DFT results

We ran HSE on a neutral O-site vacancy (V_O) (next to 2 Sb and 1 Sc) in ScSbO4 (P2_1/c) (24 atoms per supercell) and found that its mean radial shift ⟨Δr⟩ of the defect's first neighbours (negative if inward) is -0.006 angstrom and its maximum displacement of a host atom from its unrelaxed position is 0.353 angstrom.